At the r²SCAN+rVV10 level, a pseudomorphic W overlayer on bare θ-TaN(0001)-Ta (2 monolayers) (remark: the slab's magnetism may be an artefact) shows a WF of 4.68 eV, a shortest distance between the first layer and substrate Ta atoms of 2.75 Å, a q$_{Bader}$ per atom (first layer) of -0.15 e, an absolute value of the Hirshfeld-projected spin moment per atom, top layer of 0.00 μB and an E$_d$ − E$_F$ of the surface layer of 0.06 eV.